amorphous SiO2 with a methylated surface, used as a model of SiOCH, having 2.8 Si-CH3 and 1.4 OH per square nanometer, inhibitor layer of 1,3-dimethylimidazol-2-ylidene (bound by IMe + H* → C5H9N2*), cell footprint 1.45 nm² / ωB97M-V//r²SCAN+rVV10 (remark: r2SCAN+rVV10 missed its lab check on layers' densities and losses; one more molecule would fit; one patch of a glass that a learned potential made; the slab may have a lower form; this layer may not form) / saturation coverage (until sites run out or further molecules gain over 0.7 eV less than the first) 0.7 molecules per nm²
clean Mo(110), reaction MoO2Cl2 → MoO2Cl2* (between the inhibitors) at a full inhibitor layer of butanoic acid (bound by nPrCOOH → C4H7O* + O* + ½ H2; 3.9 per nm²), cell footprint 1.54 nm² / r²SCAN+rVV10 (remark: not checked against measurements; a lower path may exist; the inhibitors move aside, over an unknown barrier; the top may be a constrained point on the way into the layer) / transition-state energy (relative to the separated reactants) -0.36 eV / activation barrier (from the adsorbed state) 1.06 eV
AlH2F adsorbed on Al/Co-terminated CoAl(110) / RPBE//rev-vdW-DF2 (remark: the same calculation in rev-vdW-DF2 missed its lab check on binding energies) / harmonic free energy of adsorption at 10 Pa (200 °C) -1.75 eV / harmonic free energy of adsorption at 10 Pa (300 °C) -1.52 eV / harmonic free energy of adsorption at 10 Pa (400 °C) -1.28 eV
Si3Ge (P-4m2) with C on 0.694% of the Si sites (2.5×10²⁰ cm⁻³), ordered alloy, periodic array of neutral dopants, site beside 4 Si, at the undoped r2SCAN lattice, site symmetry -42m, no spin-orbit coupling / LAK on r²SCAN geometries (remark: the same calculation in HSE06 missed its lab check; another form is close in energy, and other methods may prefer it) / calculated change in the band gap on doping (between the host-like band edges) -0.009 eV
the gas-phase ion-pair formation e⁻ + SiCpCl → SiCl⁺ + Cp⁻ + e⁻ / CCSD(T)//ωB97X-D3(BJ) (remark: not checked against measurements) / thermochemical threshold energy at 0 K 8.65 eV
amorphous Al2O3 with 7.2 OH/nm², reaction O-[C3H9Si]* + Mo(NtBu)2(NMe2)2 → O-Mo(NtBu)2(NMe2)* + [C3H9Si]NMe2 (Mo(NtBu)2(NMe2)2 = bis(tert-butylimido)bis(dimethylamido)molybdenum) at a full inhibitor layer of (dimethylamino)trimethylsilane (bound by SiMe3(NMe2) + H* → SiC3H9* + C2H7N; 2.7 per nm²), less one molecule per cell,, A = 1.11 nm², P = 10 Pa / transition-state theory on HSE06-D3(BJ)//r²SCAN+rVV10 (remark: not checked against measurements; crowded by its periodic images; one patch of a glass that a learned potential made; the slab has a lower form; with estimated vibrations) / log10 of the net rate per site in s⁻¹, ignoring competing reactions (150 °C) -13.4 / log10 of the net rate per site in s⁻¹, ignoring competing reactions (250 °C) -11.9 / log10 of the net rate per site in s⁻¹, ignoring competing reactions (350 °C) -10.9
the reaction SiF2* → SiF* + F* on Si-terminated TaSi2(10-12) / harmonic transition-state theory on rev-vdW-DF2 (remark: this method missed its lab check on barriers; the surface itself rearranges) / log10 of the forward rate constant in s⁻¹ (200 °C) 7.3 / log10 of the forward rate constant in s⁻¹ (300 °C) 8.1 / log10 of the forward rate constant in s⁻¹ (400 °C) 8.7 / log10 of the backward rate constant in s⁻¹ (300 °C, per site at unit coverages) 7.4 / log10 of the reaction probability per collision from the gas (300 °C) 0.0
clean Al-terminated Zr4Al3(0001) surface (P6/mmm), 1×1 surface unit cell / r2SCAN meta-GGA (remark: not checked against measurements) / fraction of electrons reflected into another band 0.16
Ti2Rh in I4/mmm / RPBE + Boltzmann transport (remark: the same calculation in r2SCAN missed its lab check) / phonon-limited resistivity at 373 K (along a) 12.7 μΩ cm / phonon-limited resistivity at 373 K (along c) 23.2 μΩ cm / phonon-limited resistivity at 373 K (averaged over directions) 14.9 μΩ cm
e + TiF2(OH)2 → OH + TiF2(OH)+ + 2e (dissociative ionization, gas phase) / ωB97M-V//ωB97X-D3(BJ) (remark: not checked against measurements) / thermochemical threshold energy at 0 K 13.11 eV
orthorhombic CoGe2Y in Cmcm, #63, structure optimized with r2SCAN, axes chosen so that b > a > c / r²SCAN + Boltzmann transport with a constant mean free path (remark: not checked against measurements) / transverse orbital magnetoresistance Δρ/ρ (averaged over three axes, with field times mean free path at 100 T nm) 1.5 % / transverse orbital magnetoresistance Δρ/ρ (averaged over three axes, with field times mean free path at 1000 T nm) 38 % / longitudinal orbital magnetoresistance Δρ/ρ (averaged over three axes, with field times mean free path at 100 T nm) 0.70 % / longitudinal orbital magnetoresistance Δρ/ρ (averaged over three axes, with field times mean free path at 1000 T nm) 18 %
gas-phase reaction [ZrMe4]2 → 2 ZrMe4 / a collision-limit estimate on PBE0-D3(BJ) (remark: not checked against measurements; at the collision or kT/h limit) / log10 of an upper bound on the high-pressure rate constant in s⁻¹ (200 °C) 13.0
gaseous CCl2Br⁺, singlet, cation of: bromodichloromethyl radical / ωB97X-D3(BJ) / harmonic wavenumber (mode 1 of 6 in ascending order) 256 cm-1 / harmonic wavenumber (mode 2 of 6 in ascending order) 274 cm-1 / harmonic wavenumber (mode 3 of 6 in ascending order) 493 cm-1 / harmonic wavenumber (mode 4 of 6 in ascending order) 505 cm-1 / harmonic wavenumber (mode 5 of 6 in ascending order) 1012 cm-1 / harmonic wavenumber (mode 6 of 6 in ascending order) 1079 cm-1
cubic AlRu in Pm-3m, #221, off-center B_Ru / RPBE (remark: not checked against measurements) / formation energy relative to that of B's most stable site (extreme Ru-rich limit, where a native defect costs no energy) 2.21 eV / formation energy relative to that of B's most stable site (extreme Al-rich limit, where a native defect costs no energy) 0.86 eV / formation energy relative to that of B's most stable site (chemical potentials midway between their two extremes) 1.38 eV
the gas-phase dissociation TiCp(OH)3 → Ti(OH)3 + Cp / r²SCAN-D4//ωB97X-D3(BJ) (remark: not checked against measurements) / bond dissociation energy at 0 K 3.06 eV
hydroxylated monoclinic HfO2(-111), with 2.3 terminal OH and 2.3 bridging OH per nm², surface Hf atom (bonded to 6 O, and to O of the adsorbate; 1.8 Å below the adsorbate-free surface's top heavy atom) beside intact adsorbed HCOOH, coverage 0.76 per nm² / r²SCAN on r²SCAN+rVV10 geometries (remark: at best metastable, as a reacted form is lower) / Bader charge of Hf (ground state) 2.68 e / Bader charge of Hf (with the core hole, counting its charge) 2.83 e
e + BCl(NH3) → NH3 + BCl+ + 2e (dissociative ionization, gas phase) / r²SCAN-D4//ωB97X-D3(BJ) (remark: not checked against measurements) / thermochemical threshold energy at 0 K 9.90 eV
amorphous Ga2O3, Ga atom (with a share of the trapped electrons; neighbours O at 1.88, 1.90 and 1.91 Å; nearest metal Ga at 2.49 Å; 3.48 Å from the defect) at interstitial H (charge -1; as a hydroxyl; nearest metals Ga at 2.6 Å, Ga at 2.6 Å, Ga at 2.8 Å, Ga at 2.8 Å and Ga at 2.9 Å) / LAK on r²SCAN geometries (remark: such values missed their lab check; a learned potential made the glass; metals trap two of the electrons, and in HSE06 such forms are almost never as stable as charge +1) / quadrupole coupling C_Q of ⁷¹Ga -26.2 MHz / field-gradient asymmetry η 0.50
NO/Co(0001) / rev-vdW-DF2 (remark: this method missed its lab check on binding energies) / harmonic free energy of adsorption at 10 Pa (200 °C) -1.44 eV / harmonic free energy of adsorption at 10 Pa (300 °C) -1.19 eV / harmonic free energy of adsorption at 10 Pa (400 °C) -0.95 eV
dimer-reconstructed clean (100) surface of silicon, p(2×2) with buckled dimers, etch step NF3(g) → F (on 1 Si) + NF2 (on 1 Si) (NF3 breaking its N-F bond), simulation cell with a 1.18 nm² cross-section parallel to the surface / RPBE//r²SCAN+rVV10 (remark: not checked against measurements) / adsorption energy before reaction (negative if bound) 0.27 eV / reaction energy (from the separated reactants to the product) -3.92 eV
one Mo adatom on free-standing monolayer 1T-PtSe2 with one Pt vacancy, as-landed position, atom supplied from below / r²SCAN+rVV10 / Bader charge of Mo 1.20 e / Hirshfeld moment of Mo 1.53 μB / net spin moment 2 μB / shortest Mo-Se distance 2.50 Å
single Ti atom on freestanding GaS monolayer with one S vacancy in the top S layer / r²SCAN+rVV10 (remark: this method missed its lab check; a lower state that displaces an atom of the sheet isn't counted) / binding energy (at its deepest site, against the free atom, positive if bound) 4.13 eV / energy relative to bulk Ti (at its deepest site) 0.74 eV / energy relative to an adatom on the pristine sheet (at its deepest site) -2.92 eV
a-Si3N4 slab terminated by NH2 (4.3 nm⁻²) and NH (4.3 nm⁻²), tricarbonyl(trimethylenemethane)ruthenium adsorbed on a full inhibitor layer of CF3COOH (bound by CF3COOH + NH2* → C2O2F3* + NH3; 3.4 per nm²), less one molecule per cell,, cell footprint 1.16 nm² / HSE06-D3(BJ)//r²SCAN+rVV10 (remark: not checked against measurements; one patch of a glass that a learned potential made; the slab has a lower form) / molecular adsorption energy (negative if bound) -0.66 eV
reaction Hf(MeCp)(NH2)* → Hf(MeCp)(NH)* + H* on Hf/N-terminated HfN(100) / rev-vdW-DF2 (remark: this method missed its lab check; the program warned about an electronic state; the barrier may be too low, as DFT didn't follow the whole path) / activation barrier from the adsorbed reactant 0.71 eV